Calculated properties

Task: estimate the r2SCAN+rVV10 result for methoxo(methyl)bis(methylcyclopentadienyl)hafnium adsorbed on amorphous Si3N4 with 4.3 F and 4.3 NH per nm² (1.16 nm² cell) (remark: one patch of a glass that a learned potential made; the slab has a lower form).
Answer: supercell dipole moment change due to adsorption, positive when the positive end points to the vacuum 0.35 e Å, zero-point energy (ZPE) contribution to the adsorption energy 0.05 eV and ΔS$_{ads}$^harm at 250 °C, 1 bar -213 J/(mol K)